When InSbS2 in R3m, No. 160 (+1.5% biaxial strain in (0001), no Poisson relaxation) is calculated with r²SCAN+rVV10, the theoretical band gap Eg is 0.80 eV.
When C22H32Te4 in P-1, No. 2 is calculated with HSE06+D3(BJ), the theoretical band gap Eg is 1.05 eV.
We ran r²SCAN on ZrTi2PtSi4 in Pm (+1.6% biaxial strain in the (001) plane) and found that its D(E) averaged from about 0.2 eV below to about 0.2 eV above EF is 0.481 states/eV per atom, its total energy per atom referenced to zero strain is 5.589 meV per atom and its mean biaxial stress (tension positive) is 3.441 GPa.
We ran optB88-vdW on Ta2Al3 in Cmcm (at 10 GPa) and found that its D(E) averaged from about 0.2 eV below to about 0.2 eV above EF is 0.545 states/eV per atom.